formula; space group; system; method; remark; result; experimental value
GeSb2Se4; R-3m; [0001] axis strained by -2.25%, remaining dimensions unchanged; PBE0; -; theoretical energy band gap 0.74 eV; -
Rb2ScInI4Br2; P-1; -; r2SCAN; doubtful; reciprocal of the direction-averaged inverse hole effective mass 0.816 m_e; -
TiPt2S2Se4; C2/m; at the lattice parameters of HfPt2S2Se4; HSE06+D3(BJ); -; theoretical lowest direct band-gap energy E_dir 0.756 eV; -
Heusler MnPd2Ge; Fm-3m; -; PBEsol; -; ΔE_f -0.30 eV/atom; -
CuAlI4; I-4; -; PET-OMat-S+D3(BJ) (machine-learned potential); -; mean atomic volume 34.6 Å3/atom; -
BaCuBSe3; C2/m; at 6 GPa; DD-r2SCANH; -; theoretical energy band gap 1.53 eV; -
Al3BN4; P-43m; -; LAK; -; mean atomic volume 9.3 Å3/atom; -
Cd3SnSe4; I-42m; -; MACE-MPA-0 (machine-learned potential); without LO-TO splitting; highest optical phonon frequency at Γ 152 cm-1; -
ordered Cd0.25Mg0.75Te0.25S0.25Se0.5; Amm2; -; r2SCAN; -; reciprocal of the direction-averaged inverse hole effective mass 0.402 m_e; -
V2AuC; R-3m; -; PBEsol; -; "lowest zone-center optical phonon frequency (negative if imaginary) 80.67 cm-1; phonon-limited in-plane resistivity ρ_ab at 300 K 11.92 micro-ohm cm; c-axis resistivity due to electron-phonon scattering at 300 K 21.30 micro-ohm cm; electron-phonon coupling constant λ 0.249; electronic mean free path ℓ at 300 K 8.712 nm"; -
1T-PdSe2; -; at p = 5 GPa; HSE12s; -; theoretical energy band gap 0.00 eV; PdSe2 (orthorhombic, Pbca): band gap 0.4 eV (polycrystal, thermal gap, p-type)
tetragonal BaPbO3; I4/mcm; -2% biaxial strain in the (100) plane; PBEsol; doubtful: the gap is so narrow that the bands may be crossed or inverted; theoretical lowest direct band-gap energy E_dir 0.107 eV; -